Computed values

formula  symmetry  system  functional  remark  result
TaPd2  Cmcm  -0.8% biaxial strain in the (001) plane  r²SCAN  -  average DOS within approximately ±0.2 eV of the Fermi level 0.440 states/eV per atom
Ag2Cu3Zn  P4/mmm, #123  -  LAK  -  average DOS within approximately ±0.2 eV of the Fermi level 0.279 states/eV per atom
MnP-type tungsten phosphide  -  under uniaxial strain of +2% in the [100] direction, other dimensions fixed  r²SCAN  -  average DOS within approximately ±0.2 eV of the Fermi level 0.393 states/eV per atom; strain-induced change in total energy 5.849 meV atom⁻¹; uniaxial stress σ (positive in tension) 6.254 GPa
AgAuZr2  I4/mmm, #139  -  GGA-PBEsol  -  average DOS within approximately ±0.2 eV of the Fermi level 0.992 states/eV per atom; avg. Fermi velocity v_F 5.164 10⁵ m/s; Voigt–Reuss–Hill shear modulus 39.17 GPa; E_Hill 106.8 GPa; C11 155.5 GPa; C12 101.6 GPa
WC-type zirconium monotelluride  -  -  rSCAN  -  average DOS within approximately ±0.2 eV of the Fermi level 0.146 states/eV per atom
AlCo4Ga3Y2  Amm2, #38  using the Y2Rh4AlGa3 cell parameters  r²SCAN  -  average DOS within approximately ±0.2 eV of the Fermi level 0.556 states/eV per atom
RuB2  Pmmn  +1% biaxial strain in the (010) plane, other dimensions held  TPSS  -  average DOS within approximately ±0.2 eV of the Fermi level 0.214 states/eV per atom
AgInZr  P6_3/mmc, #194  -  GGA-PBEsol  -  average DOS within approximately ±0.2 eV of the Fermi level 0.726 states/eV per atom; Voigt–Reuss–Hill shear modulus 56.29 GPa; E_Hill 144.4 GPa; Poisson's ratio (Voigt–Reuss–Hill average) 0.283; v_L (polycrystal) 4.601 km/s; transverse acoustic velocity v_T in polycrystalline form 2.532 km/s
Co2Si2Sr  I4/mmm, #139  using the SrCo2Ge2 cell parameters  HSE  -  average DOS within approximately ±0.2 eV of the Fermi level 0.210 states/eV per atom
MoSSe3V  P3m1, #156  -  PBEsol+SOC  -  average DOS within approximately ±0.2 eV of the Fermi level 0.259 states/eV per atom; highest spin moment of any atom 0.807 μ_B; magnitude of the largest atomic orbital magnetic moment 0.011 μ_B
GaSe  Fm-3m  -  HSE  -  average DOS within approximately ±0.2 eV of the Fermi level 0.392 states/eV per atom; avg. Fermi velocity v_F 10.06 10⁵ m/s
Ca2Pd  I4/mcm, #140  -  HISS+SOC  -  average DOS within approximately ±0.2 eV of the Fermi level 0.428 states/eV per atom
HRhTe2  Pmn2_1, #31  -  GGA-PBEsol  -  average DOS within approximately ±0.2 eV of the Fermi level 0.307 states/eV per atom
CSiSn  P-3m1, #164  under uniaxial strain of +3% in the [1-100] direction, other dimensions fixed  SOGGA  -  average DOS within approximately ±0.2 eV of the Fermi level 0.143 states/eV per atom; strain-induced change in total energy 8.839 meV atom⁻¹; uniaxial stress σ (positive in tension) 5.307 GPa
chromium monoxide (CrO)  P4_2/mmc, #131  -  HSE  not the ground state  average DOS within approximately ±0.2 eV of the Fermi level 0.065 states/eV per atom; spin polarization near the Fermi level 81.16 %; highest spin moment of any atom 3.252 μ_B
CuNiRhZr  Pmmm, #47  -  WC  -  average DOS within approximately ±0.2 eV of the Fermi level 0.313 states/eV per atom; avg. Fermi velocity v_F 2.942 10⁵ m/s